Calculations on the gas-phase reaction SiF3(NHiPr) → SiHF3 + HN=CMe2 with transition-state theory on CCSD(T)//PBE0-D3(BJ) (remark: not checked against measurements) yield a log10 of the high-pressure rate constant in s⁻¹ (200 °C) of -20.7, a log10 of the high-pressure rate constant in s⁻¹ (300 °C) of -14.9 and a log10 of the high-pressure rate constant in s⁻¹ (400 °C) of -10.7.
With transition-state theory on r2SCAN-D4//PBE0-D3(BJ), we obtain for the gas-phase reaction Lu(NMe2)3 → LuH(NMe2)2 + MeN=CH2 (remark: not checked against measurements; the saddle lies below the separated products) a log10 of the high-pressure rate constant in s⁻¹ (200 °C) of -1.8, a log10 of the high-pressure rate constant in s⁻¹ (300 °C) of 1.8 and a log10 of the high-pressure rate constant in s⁻¹ (400 °C) of 4.4.
With transition-state theory on PBE0-D3(BJ), we obtain for the gas-phase reaction Ti(NiPr2)(OMe)3 → Ti(NHiPr)(OMe)3 + propene (remark: not checked against measurements) a log10 of the high-pressure rate constant in s⁻¹ (200 °C) of -17.8, a log10 of the high-pressure rate constant in s⁻¹ (300 °C) of -12.5 and a log10 of the high-pressure rate constant in s⁻¹ (400 °C) of -8.6.
Calculations on the gas-phase reaction InH2(OH) → InH + H2O with transition-state theory on ωB97M(2)//PBE0-D3(BJ) (remark: not checked against measurements) yield a log10 of the high-pressure rate constant in s⁻¹ (200 °C) of -8.0, a log10 of the high-pressure rate constant in s⁻¹ (300 °C) of -4.2 and a log10 of the high-pressure rate constant in s⁻¹ (400 °C) of -1.6.
With transition-state theory on ωB97M(2)//PBE0-D3(BJ), we obtain for the gas-phase reaction AgEt → AgH + C2H4 (remark: not checked against measurements) a log10 of the high-pressure rate constant in s⁻¹ (200 °C) of -11.7, a log10 of the high-pressure rate constant in s⁻¹ (300 °C) of -7.4 and a log10 of the high-pressure rate constant in s⁻¹ (400 °C) of -4.3.
Calculations on the gas-phase reaction Ca(OiPr)2 → Ca(OH)(OiPr) + propene with transition-state theory on r2SCAN-D4//PBE0-D3(BJ) (remark: not checked against measurements) yield a log10 of the high-pressure rate constant in s⁻¹ (200 °C) of -15.4, a log10 of the high-pressure rate constant in s⁻¹ (300 °C) of -10.3 and a log10 of the high-pressure rate constant in s⁻¹ (400 °C) of -6.8.
Calculations on the gas-phase reaction SiF3(O2CH) → SiHF3 + CO2 with transition-state theory on r2SCAN-D4//PBE0-D3(BJ) (remark: not checked against measurements) yield a log10 of the high-pressure rate constant in s⁻¹ (200 °C) of -10.7, a log10 of the high-pressure rate constant in s⁻¹ (300 °C) of -6.6 and a log10 of the high-pressure rate constant in s⁻¹ (400 °C) of -3.7.
Calculations on the gas-phase reaction SnMe3(NMe2) → SnHMe3 + MeN=CH2 with transition-state theory on ωB97M(2)//PBE0-D3(BJ) (remark: not checked against measurements) yield a log10 of the high-pressure rate constant in s⁻¹ (200 °C) of -15.8, a log10 of the high-pressure rate constant in s⁻¹ (300 °C) of -10.7 and a log10 of the high-pressure rate constant in s⁻¹ (400 °C) of -7.1.